Within HSE06, Cr on Al's site in wurtzite AlN (P63mc) (charge -2, spin 5/2, about C3v symmetry, nucleus: Cr with 4 N at 2.13 to 2.15 Å, part of the defect and with the most spin) (remark: transition-metal guests' couplings missed their lab check; the orbital term is left out, and may be large) is found to have a smallest-magnitude principal HFCC A_ii(⁵³Cr) of 19.4 MHz, a ⁵³Cr A-tensor principal component of second-largest magnitude of 19.8 MHz, a largest-magnitude principal HFCC A_ii(⁵³Cr) of 19.8 MHz and a core-polarization contribution to the ⁵³Cr isotropic hyperfine constant of 44.3 MHz.